Simulation summary

Compound	Symmetry	Case	Functional	Remark	Work function [eV]	experimental value
V-Sn compound V8Sn	-	thin film exposing the (101) face, slab thickness ca. 12 Å, Miller indices {310} referred to the underlying cubic lattice	DFT (PBEsol)	-	3.75	-
Mg4GaSn	-	(101) film, about 11 Å thick ({111} on the underlying cubic axes), with Li for the outermost Mg	DFT (PBEsol)	-	3.58	-
Rh-Cu-Ga compound Rh3CuGa4	I4/mmm	(100)-oriented surface, film thickness 10.1 Å	vdW-DF3-opt2	-	5.00	-
WTiSiC3	P3m1	(11-20) surface, 9.5 Å film	sX-LDA	doubtful: this k-mesh is coarse for a metal	4.33	-
Mg-Zr-Pd-Cu compound MgZrPdCu	F-43m	(110)-oriented surface, film thickness 9.1 Å	DFT (r2SCAN)	-	3.66	-
Hf-Fe compound Hf4Fe	I4/m	(100)-oriented surface, film thickness 7.7 Å	DFT (r2SCAN)	-	3.47	-
Co3Si2 (cobalt silicide)	P-3m1	(10-11)-oriented surface, film thickness 8.0 Å	DFT (PBEsol)	-	4.75	-
Mg-Sc-Hf-Fe compound MgScHfFe	P4mm	(110)-oriented surface, film thickness 10.8 Å	HSE12+SOC	-	3.72	-
V-Ni-Ga compound VNi2Ga	P4/mmm	(110)-oriented surface, film thickness 7.4 Å	DFT-LDA	-	4.61	-
W-Mo compound W4Mo3	C2/m	(110)-oriented surface, film thickness 8.6 Å	HSEsol	-	4.66	-
SnAu	-	(110) film, about 15 Å thick, with Al for the outermost Sn	HLE17	doubtful	5.30	-
Pt-Cu-Al compound Pt4CuAl3	Fmmm	(100)-oriented surface, film thickness 5.9 Å	DFT (PBEsol)	-	4.84	-
Au-Ag-Al compound Au4Ag3Al	P4/mmm	(110)-oriented surface, film thickness 4.2 Å	DFT (r2SCAN)	-	4.70	-
Ba-Pd-Sn compound BaPdSn	P2_13	(110)-oriented surface, film thickness 10.0 Å	MS-PBEl	-	2.50	-
gallium(II) selenide	-	Bi replacing Se in a sheet, 1 in every 18 substituted	DFT (r2SCAN)	doubtful	5.65	-
YScPd2	-	(110) film, about 7 Å thick	DFT (PBEsol)	-	3.50	-
tetragonal CePdAl3	-	(100)-oriented surface, film thickness 6.4 Å	hybrid DFT (HSE06)	-	3.92	-
CaLa2Cu2O6	I4/mmm	(101) surface, 11.1 Å film	vdW-DF3-opt1	-	4.57	-
NiAgCu2	I4/mmm	(100) surface, 5.6 Å film	DFT-LDA	doubtful	4.98	-
MgSc2Sn2	P4/mbm	(100) surface, 3.7 Å film	hybrid DFT (HSE06)	-	3.91	-
Rb2AgNiF6 (rubidium silver nickel fluoride)	Fm-3m	(110)-oriented surface, film thickness 11.9 Å	r²SCAN+rVV10	-	5.97	-
Pt-Hg compound PtHg	-	thin film exposing the (110) face, thickness ≈ 8 Å, Mn substituted for the outermost Hg	DFT (PBEsol)	-	4.77	-
Pt-Ni-Al compound Pt2Ni3Al5	P4/mmm	(101)-oriented surface, film thickness 5.8 Å	DFT (PBEsol)	-	4.26	-
Ba-Ag-Sn compound BaAgSn	P4/nmm	(100)-oriented surface, film thickness 4.9 Å	DFT (r2SCAN)	-	2.67	-
HfCuSi2 (hafnium copper silicide)	P4/nmm	(100)-oriented surface, film thickness 9.1 Å	r²SCAN+SOC	-	4.54	-
Sr-Au-Al compound SrAu2Al2	I4/mmm	(100)-oriented surface, film thickness 6.5 Å	r²SCAN+SOC	-	3.57	-
yttrium hexaboride	Pm-3m	(110)-oriented surface, film thickness 8.6 Å	DFT (r2SCAN)	-	5.25	YB6 (Pm-3m): work function = 2.22 eV (Richardson work function, thermionic emission)
TaPdTe2 (tantalum palladium telluride)	P2_1/c	freestanding sheet, 1L nanosheet	vdW-DF3-opt2	-	4.56	-
Cu-In-Sn compound Cu2InSn	Pmmn	(100)-oriented surface, film thickness 8.2 Å	hybrid DFT (HSE06)	-	4.42	-
SrMgZn2Ge2 (strontium magnesium zinc germanide)	-	thin film exposing the (11-20) face, thickness t ≈ 9 Å (ordered-cell indices), Ag substitution at the outermost Zn sites	DFT (PBEsol)	-	3.91	-
Be-Re compound Be2Re	P6_3/mmc	(10-10)-oriented surface, film thickness 11.3 Å	DFT (PBEsol)	-	4.65	-
La-Fe compound La2Fe3	P-3m1	(10-10)-oriented surface, film thickness 7.0 Å	DFT (PBEsol)	-	3.17	-